Ge substituting for Bi in Cu4BiP10 (R3m) (1 in 4) was studied in r2SCAN+SOC, where its DOS within ~0.4 eV of EF equals 0.129 states/eV per atom.

cubic V2Ti (Fd-3m, #227) was studied in WC, where its DOS within ~0.4 eV of EF equals 2.260 states/eV per atom.